r2SCAN, with independent particles predicts that ScTi2N in R-3m has a film's extinction coefficient k at 365 nm of 2.49 and a film's refractive index n at 365 nm of 2.37.

r²SCAN gives defect chalcopyrite mercury gallium selenide an electronic permittivity by r2SCAN of 7.60.